Simulation summary

Task: estimate the PBEsol result for the band of the C-H stretch of CH bonded to two C and Hf (5 modes per cell) at the reacting site after the step O-H* + O-Hf(C5H5)(NMe2)2* → (O)2Hf(C5H5)(NMe2)* + HNMe2 (earlier: HfCp(NMe2)3 binds at O-H and loses NMe2 as HNMe2) on SiO2 (amorphous, surface OH: 4.1 nm⁻²) (1.5 nm² cell) (remark: such values missed their lab check in r2SCAN+rVV10; one small patch, and a learned potential made the glass; the product may have lower forms).
Answer: intensity-weighted centroid of the harmonic frequencies 3140 cm^-1

Q: What does rev-vdW-DF2 give for the band of the Ge-Si stretch of SiH3 bonded to Ge (mixed with the motion of the slab's own bonds; one mode per cell) at the reacting site after the step SiH4(g) → SiH3* + H* (at two bonded surface atoms (bare Ge and bare Ge)) on otherwise hydrogen-covered silicon (110) face (1.3 nm² cell) (remark: the product may have lower forms)?
A: The wave number (harmonic) is 327 cm^-1.